| Formula | Case | Theory | Remark | Result |
|---|---|---|---|---|
| +2 charged peroxide defect (self-trapped holes) in melt-quenched amorphous InGaZnO4 (3 K/ps) | on atoms within a few Å of an O site at the top of the valence band, originally bonded to Ga at 1.84 Å, Ga at 1.90 Å, Zn at 1.97 Å, In at 2.22 Å | HSE06 (relaxed in HSE06) | a learned potential made the glass; not checked against measurements, and a related check on crystals missed; one site in one model | (+2/0) level's depth below the conduction band minimum 1.75 eV; (+2/0) level relative to the valence band maximum 0.94 eV |
| one H atom captured in an O vacancy in a-InGaZnO_x (In:Ga:Zn = 4:1:1) | mean over 3 sites with 2 In + 1 Ga + 1 Zn around the site | DFT-HSE06 | a learned potential made the glass; not checked against measurements; the RPA puts such levels lower in energy; leaves out sites that trap nothing; some of its traps are shallow in r2SCAN, and may ionise in a larger cell | (+1/-1) level's depth below the conduction band minimum -0.80 eV; energy of the conduction band minimum relative to the (+1/-1) transition level, after any downhill hop at each charge -0.85 eV |
| interstitial O in amorphous In-Ga-Zn oxide (In:Ga:Zn = 2:3:1) | at a site where it rests at charge 0 as a peroxide ion, with O bonded to In at 2.11 Å, In at 2.17 Å, and O bonded to In at 2.12 Å, In at 2.12 Å | HISS | a learned potential made the glass; not checked against measurements, and a related check on crystals missed; a single hole may be bound too weakly; one site in one model; a lower form of another sort isn't counted | (0/-1) level's depth below the conduction band minimum 1.39 eV; (-1/-2) level's depth below the conduction band minimum 2.09 eV; (0/-1) level relative to the valence band maximum 2.09 eV; (-1/-2) level relative to the valence band maximum 1.39 eV |
| N on O's site in amorphous Ga-Zn oxide (Ga:Zn = 1:1) | at an O site originally bonded to Ga at 1.91 Å, Zn at 1.98 Å, Zn at 2.00 Å, Zn at 2.02 Å | DFT-HSE06 | a learned potential made the glass; not checked against measurements, and a related check on crystals missed; the RPA puts such levels lower in energy; one site in one model | (+1/-1) level's depth below the conduction band minimum 0.89 eV |